Computed values

Crystal  Symmetry  System  Method  Remark  Result
NpS$_2$  P4/nmm, no. 129  (001) slab, thickness t = 14.9 Å  hybrid DFT (HSE06)  doubtful: it includes the strain energy of another functional's geometry  surface energy 0.2 J/m²
SrBiAs  Cmcm, no. 63  (001) slab, thickness t = 6.5 Å  optB88-vdW  doubtful  density of states within about 0.2 eV of the Fermi level 0.690 states/eV per atom
MnFeCo$_{20}$Ni$_2$  Amm2, no. 38  -  PET-OMat-S (machine-learned potential)  -  transverse speed of sound in a polycrystal 3.202 km/s; elastic Debye temperature 474.0 K
W$_6$Si$_3$CN$_2$  P2, no. 3  -  hybrid DFT (HSE06)  -  volume 13 Å³ per atom
Al$_3$P$_2$As  P$\bar{4}$m2, no. 115  Al-site Pb (Pb$_{Al}$) (site 4 of 4), 1-in-24 replacement  DFT-LDA  doubtful  net spin moment of the cell 0.000 μB; largest spin moment on one atom 0.000 μB
Sr$_4$HgPb$_2$  R$\bar{3}$m, no. 166  Sr-site Lu (Lu$_{Sr}$) (7-fold site), 1-in-16 replacement  DFT (r2SCAN)  -  lattice constant a 5.669 Å; lattice constant c 27.90 Å; mean distance from the doped site to its 7 nearest neighbours 3.310 Å; change in volume per atom -1.992 %
Y$_6$SiAs$_2$Se$_3$  C2/m, no. 12  neutral antisite Se on the As sublattice (Se$_{As}$), 36-atom supercell  HISS  -  density of states within about 0.4 eV of the Fermi level 0.252 states/eV per atom
Be2SnSiP4  I-4  -  DFT-LDA  doubtful: it includes the strain energy of another functional's geometry  formation energy -0.3 eV per atom
Sr$_2$CaPbSe$_4$  P2/m, no. 10  neutral antisite Pb on the Ca sublattice (Pb$_{Ca}$), 32-atom supercell  hybrid DFT (HSE06)  -  computed widest gap near the Fermi level 2.808 eV; computed gap between filled and empty levels 2.808 eV
AgBiOSe  P4/nmm  -  r2SCAN+D3(BJ)-ATM  -  hole mass (harmonic mean over directions) 0.436 m_e
LiTlSe$_2$  I$\bar{4}$2d, no. 122  -  sX-LDA  -  computed smallest direct gap 1.380 eV
W$_2$SeTe$_3$  Cm, no. 8  sheet, 1 ML  r2SCAN+rVV10  -  cleavage energy 0.4 J/m²
LaGe$_3$  R$\bar{3}$m, no. 166  -  TASK  -  density of states within about 0.4 eV of the Fermi level 0.364 states/eV per atom
In$_4$Ga$_4$P$_3$As$_5$  P3m1, no. 156  Ga-site Al (Al$_{Ga}$) (site 3 of 4), 1-in-12 replacement  DFT (PBEsol)  -  substitution energy -0.3 eV
YCu2Zn  Pnma  neutral Cu vacancy (9-fold site), 32-atom cell, from the pure elements  DFT-LDA  doubtful: it includes the strain energy of another functional's geometry  formation energy 0.9 eV
Al$_4$CO$_4$  Cmc2$_1$, no. 36  Al-site Nb (Nb$_{Al}$) (site 3 of 3), x_Nb = 12.5%  PBEsol+DMFT  -  largest lasting moment of a d shell in the paramagnet 1.748 μB; largest instantaneous moment of a d shell 2.125 μB
Sc3Se2S  Immm  (001) surface, 11.4 Å film  DFT-LDA  -  work function 3.5 eV
BaPtZn  P6$_3$/mmc, no. 194  Zn-site Al (Al$_{Zn}$), 1-in-12 replacement  DFT (PBEsol)  -  density of states within about 0.4 eV of the Fermi level 0.471 states/eV per atom
Sc$_3$Ru$_2$Pt  P$\bar{3}$m1, no. 164  neutral Pt vacancy defect (Vac$_{Pt}$), 36-atom supercell  DFT (r2SCAN)  -  density of states within about 0.4 eV of the Fermi level 0.476 states/eV per atom
LaRuFeP$_2$  I$\bar{4}$m2, no. 119  La-site Hf (Hf$_{La}$), 1-in-5 replacement  DFT (r2SCAN)  -  lattice constant a 3.928 Å; lattice constant c 10.37 Å; mean distance from the doped site to its 16 nearest neighbours 3.146 Å; change in volume per atom -5.307 %
Ca$_2$Ir$_4$Ga$_3$Al  P$\bar{4}$m2, no. 115  neutral Ca vacancy defect (Vac$_{Ca}$), 30-atom supercell  optB88-vdW  -  density of states within about 0.4 eV of the Fermi level 0.426 states/eV per atom
NbW$_2$Mo  Fm$\bar{3}$m, no. 225  (110) slab, thickness t = 9.0 Å  HSEsol+SOC  doubtful: it includes the strain energy of another functional's geometry  surface energy 3.5 J/m²
AgAlTe2  I-42d  Li substituting for Al, 1 in 8  DFT (r2SCAN)  -  lattice constant a 6.306 Å; lattice constant c 12.36 Å; mean distance from the doped site to its 4 nearest neighbours 2.707 Å; change in volume per atom -0.097 %
Ti$_3$CoS$_6$  R$\bar{3}$, no. 148  (11$\bar{2}$0) slab, thickness t = 8.6 Å  DFT (r2SCAN)  doubtful  mean distance to the nearest neighbour 2.337 Å; distance between the film's outermost nuclei 8.521 Å; shortest distance between two atoms 2.289 Å
GaAl$_2$P$_3$  P6$_3$mc, no. 186  P-site As (As$_{P}$) (next to 4 Al), 1-in-18 replacement  GW (G0W0 from r2SCAN)  -  computed widest gap near the Fermi level 2.368 eV; computed gap between filled and empty levels 2.368 eV
Rb$_2$LiMnH$_6$  P$\bar{3}$m1, no. 164  -  DFT (r2SCAN)  -  volume 15 Å³ per atom
MnFe$_2$Co$_2$  P3m1, no. 156  Mn-site Cr (Cr$_{Mn}$) (next to 6 Co and 6 Mn), x_Cr = 16.7%  DFT (PBEsol)  doubtful  lattice constant a 2.440 Å; lattice constant c 19.46 Å; mean distance from the doped site to its 12 nearest neighbours 2.423 Å; change in volume per atom 0.423 %
ZrSn$_3$S$_7$Te  P3m1, no. 156  neutral S vacancy defect (Vac$_{S}$) (site 3 of 7), 36-atom host supercell, chemical potentials taken from the elemental phases  rVV10  doubtful: this method may have relaxed the cell to another structure than the given one  formation energy 1.3 eV
GaAl2BN4  I-4  (100) surface, 6.3 Å film  DFT (r2SCAN)  doubtful: a missing or small moment may come from starting with too little spin, or none  work function 6.0 eV
BiSb$_2$GaSe$_6$  Cm, no. 8  sheet, 2 monolayers  r2SCAN+rVV10  doubtful  ionization potential 5.7 eV
YNi4Sn6  I-42m  (001) surface, 13.9 Å film  hybrid DFT (HSE06)  -  computed band gap 0.0 eV
VS$_2$H  R3m, no. 160  -  rev-vdW-DF2  -  onset of strong absorption (10 per μm) 2.005 eV; reflectance at 589 nm 51.90 %; refractive index at 589 nm 5.966; extinction coefficient at 589 nm 1.043; refractive index at 193 nm 1.020; extinction coefficient at 193 nm 2.005